Computed values

formula  space group  functional  remark  enthalpy of mixing ΔH_mix from the P-3m1 end members ZrNbMn4 and TiNbMn4 [meV/atom]
ZrTiNb2Mn8  P3m1  MS1  doubtful: it includes the strain energy of another functional's geometry  4.030